DFT results

With DD-RSH-CAM, we obtain for MgZrN2 [R-3m] a calculated band gap of 2.3 eV.
With r2SCAN0, we obtain for ordered In0.5Ga0.25Al0.25As [P-4m2] (constrained to the In2GaAlSb4 lattice) a calculated band gap of 0.7 eV.
With HISS+SOC, we obtain for Rh3P3I5Br [P31m] a calculated band gap of 0.3 eV.
Calculations on TaHfMoS6 [P3m1] with HSE06+D3(BJ) yield a calculated band gap of 0.0 eV.
Calculations on ordered Mg0.2Zn0.8S0.2Se0.8 [R3m] (under 1.5 GPa) with DD-PBE0 yield a calculated band gap of 2.8 eV.
Calculations on Sb4Se3 [R-3m] (-1% strain applied along the [1-100] axis) with rev-vdW-DF2 yield a calculated band gap of 0.0 eV.
With CAM-B3LYP, we obtain for ecandrewsite (ZnTiO3) a calculated band gap of 8.1 eV. Experiment gives it a band gap of 3.1 eV.
With HSE06, we obtain for antiperovskite Mn3ZnN a calculated band gap of 0.0 eV.
Calculations on RbCaSbBr6 [P312] with HISS+SOC yield a calculated band gap of 3.8 eV.
With LDA, we obtain for SrHfO3 [R-3] a calculated band gap of 4.5 eV. Experiment gives SrHfO3 (cubic perovskite, Pm-3m) a band gap of 6.1 eV.
Calculations on Fr5HF4 [I4/m] with PBEsol yield a calculated band gap of 2.7 eV.
With OFR2, we obtain for Cd2SiS4 [I-42m] a calculated band gap of 2.3 eV.
With HSE06, we obtain for α-WC (+2.4% strain applied along the [0001] axis) a calculated band gap of 0.0 eV. In experiments on unstrained WC (P-6m2), the band gap is 0 eV (a metal, no gap).
Calculations on HfZrCuZn [P4mm] (constrained to the HfZrPdZn lattice) with LDA yield a calculated band gap of 0.0 eV.
Calculations on ordered MgSi0.75Ge0.25N2 [P1] with optB88-vdW yield a calculated band gap of 3.9 eV.
With MS-B86bl, we obtain for CsHgInBr6 [P312] (constrained to the CsHgInCl6 lattice) a calculated band gap of 2.7 eV.